First-principles data

According to r2SCAN meta-GGA, a (100)-oriented surface of Ag2Al intermetallic in P4/nmm (thickness t = 8.6 Å) has a density of states within about 0.2 eV of the Fermi level of 0.332 states/eV per atom.
At the TM level, a (10-10)-oriented surface of Mg5Cu intermetallic in P-62m (thickness t = 13.8 Å) (remark: doubtful) shows a density of states within about 0.2 eV of the Fermi level of 0.425 states/eV per atom.
According to r2SCAN-L, Ba2Sr2Ca3 intermetallic in P-1 has a density of states within about 0.2 eV of the Fermi level of 1.370 states/eV per atom.
According to mBEEF, fcc metallic silver has a density of states within about 0.2 eV of the Fermi level of 0.260 states/eV per atom and a mean Fermi velocity of 14.58 10⁵ m/s.